DFT results

SnGe5 (P-4m2) by r2SCAN+rVV10 → heat of formation 0.04 eV per atom
NaTlS2 (P-6m2) by PET-OMat-S (machine-learned potential) → heat of formation -0.47 eV per atom
Mg3Cu2ZnO6 (Pm) by r2SCAN+rVV10 → heat of formation -1.91 eV per atom
V3Zn4 (P6/mmm) by LDA → heat of formation 0.13 eV per atom